DFT results

| Formula | Space group | Functional | Result |
|---|---|---|---|
| TmOCl | R-3m, #166 | r2SCAN+D4 | volumetric mass density 6.62 g/cm3; energy relative to competing phases -105 meV/atom |
| OsIr2Al2Ge5 (111) | I4/mmm, #139 | DFT (r2SCAN) | E_vac − E_F 4.6 eV |
| BaIn4Te7 | P4/mbm | r2SCAN+rVV10 | volumetric mass density 6.31 g/cm3; energy relative to competing phases 121 meV/atom; atomization energy per atom 3.14 eV/atom |
| Mn3SnGe2 | P6/mmm, #191 | DFT (r2SCAN) | maximum local magnetic moment 3.24 Bohr magnetons; volume magnetization μ_0M 0.00 T; spin polarization ratio at the Fermi energy (absolute value) 0.00 %; energy of the lowest non-ferromagnetic order relative to the ferromagnetic state -17 meV per magnetic atom |
| Ti3W2ReSi12 | C222, #21 | DFT (r2SCAN) | net magnetization 0.0 μB per atom |
| Li4H | R-3m, #166 | DFT (r2SCAN) | volumetric mass density 0.63 g/cm3; energy relative to competing phases 45 meV/atom; atomization energy per atom 1.87 eV/atom; total density of states (TDOS) at E_F 0.26 per eV per atom |
| Tl2S | P6_3/mmc, #194 | HSE06+D3 | net magnetization 0.0 μB per atom |
| InTeBr | P3m1, #156 | hybrid DFT (HSE06) | theoretical smallest direct gap 2.32 eV; theoretical band gap including spin-orbit coupling 2.01 eV |
| Cu2In2SnS5 | P1, #1 | hybrid DFT (HSE06) | theoretical E_g 1.6 eV |
| layered LiRhO2 | R-3m, #166 | hybrid DFT (HSE06) | p-type Fermi surface complexity factor calculated with the HSE06 hybrid functional 5.8; smallest eigenvalue of the HSE06 hole effective mass tensor 2.64 mₑ; m_h* in the heaviest direction (HSE06) 4.40 mₑ; smallest HSE06-calculated vertical energy distance from the hole band to the next band near the VB edge 0.66 eV; assured valence-band Fermi surface complexity factor N_v*K* from HSE06 5.8; assured valence-band density of states effective mass at the HSE06 level 9.86 mₑ |
| FeRuP8 | P-1, #2 | DFT (r2SCAN) | bulk modulus 137 GPa |
| MgAs2Cl2 | R-3m, #166 | HSE06+D3 | net magnetization 0.0 μB per atom |